First-principles data

* HfOTi2 in Cmmm: DFT (r2SCAN) formation energy -1.6 eV per atom
* BiRh2 in Pnma: r²SCAN+rVV10 volume 17 Å³ per atom
* Mg2PaN3 in C2/m, (10-1) surface: DFT (r2SCAN) surface energy 0.9 J/m²
* AcRu3Th2 in Pmmn: DFT (r2SCAN) bulk modulus 87 GPa